- LiAlS₂ in P3m1, -1.5% biaxial strain in the (0001) plane: PBEsol volume 19.1 Å³/atom
- C3Si5 in C2/c: GFN1-xTB (tight binding) volume 13.7 Å³/atom
- Fe₃Co₃O₈ in R3̄m: SevenNet-0 (machine-learned potential) volume 10.9 Å³/atom
- Gd₂Ru₅In₉ in I4/mmm: PBE+U volume 20.0 Å³/atom